compound  symmetry  system  theory  result
MgTaRuIr  F-43m  -  r²SCAN  speed of sound (longitudinal, polycrystalline) 5.476 km s⁻¹; transverse elastic wave velocity in the polycrystal 3.103 km s⁻¹; θ$_{D}$ from elastic constants 414.9 K
AgCO$_{3}$  R-3c  (0001) plane strained biaxially by +3%  r²SCAN  lattice constant a 5.113 angstrom; length of lattice vector c 15.30 angstrom; crystal density 4.829 g/cm^3; average nearest-neighbour interatomic distance 1.496 angstrom; shortest Ag–X distance (X in the first shell) 2.326 angstrom; largest Ag–ligand distance in the first coordination shell 2.326 angstrom